Computed values

Al3Zr (zirconium trialuminide) (I4/mmm), randomly placed Zr vacancies, tetragonal D0_23, overall defect site fraction 5.8/100, or 23% on the zirconium sublattice
functional: PBEsol
density of states at the Fermi level: 0.34 states/(eV atom)

amorphous In-Zn-O with In:Zn = 1:3, Zn atom (bonded to 4 O; 3.18 Å from the defect) at interstitial H (charge -1; as H on metal; nearest metals Zn at 1.7 Å, Zn at 1.7 Å, Zn at 2.9 Å, In at 2.9 Å and Zn at 3.1 Å)
functional: r2SCAN
remark: such values missed their lab check; a learned potential made the glass; usually not the lowest form at this charge
quadrupole coupling C_Q of ⁶⁷Zn: 36.2 MHz
field-gradient asymmetry η: 0.41

a-Si2N2O, one N2 molecule
functional: r2SCAN on r2SCAN+rVV10 geometries
remark: not checked against measurements; a learned potential made the glass; for the intact gas, which may also react with the glass
solution energy at the lowest site (from the free gas, negative if bound, median over 5 cells): 0.59 eV

N substituting for O, with H added, near the a-HfO2/a-InGaZn4O7 interface, depth in a-InGaZn4O7 = 6.7 Å, relative to interface 1
functional: HSE06
remark: one site in one model; a metastable level; the glass itself may hold the carrier; the passivant doesn't stay bonded at the defect; this method missed its lab check
transition level above valence band of amorphous InGaZn4O7 (+1/0): 0.82 eV